formula; symmetry; theory; average volume per atom [Å3/atom]
Ba(ClO3)2; Fdd2; DFT-HSE06; 17.3
NdCoGaH; P4/nmm, #129; DFT-r2SCAN; 15.8
BaPdAl; Pbcm, #57; DFT-r2SCAN; 25.1
Ho₃Ni₆Ga₂; Im3̄m, #229; DFT-r2SCAN; 15.4